DFT results

Crystal; System; Method; Remark; Result
pristine α-Al₂O₃(0001); "surface Al atom (bonded to 3 O, and to I of the adsorbate; 0.2 Å above the adsorbate-free surface's top heavy atom) beside intact adsorbed HI, coverage 0.73 per nm²"; r2SCAN+rVV10; at best metastable, as a reacted form is lower; "Al-O bond distance 1.70 angstrom; Al–I bond length to the adsorbate 2.81 angstrom"
hydroxylated wurtzite ZnO(0001) (5.6 bridging OH/nm²); "Al atom (in C4H10AlO; bonded to O and C, and to 2 O of the surface) of the adsorbed product of the step O-H* + AlMe2(OiPr) → O-AlMe(OiPr)* + CH4, coverage 0.92 per nm²"; r2SCAN+rVV10; "the slab has an unscreened polarization field; the product may have lower forms"; "Al-O bond distance 1.87 angstrom; Al-C bond distance 1.96 angstrom; minimum adsorbate–substrate bond length d(Al–O) 1.74 angstrom; distance from Al to the farthest surface O atom bonded to it 1.78 angstrom; z − z(top heavy atom of the adsorbate-free surface) 1.2 angstrom"
bare Cu(111); "Al atom (in C4H10AlO; bonded to O and C, and to 3 Cu of the surface) of the adsorbed product of the step AlMe2(OiPr) → AlMe(OiPr)* + Me*, coverage 1.14 per nm²"; r2SCAN+rVV10; the product may have lower forms; "Al-O bond distance 1.77 angstrom; Al-C bond distance 1.95 angstrom; minimum adsorbate–substrate bond length d(Al–Cu) 2.43 angstrom; distance from Al to the farthest surface Cu atom bonded to it 2.92 angstrom; z − z(top heavy atom of the adsorbate-free surface) 2.0 angstrom"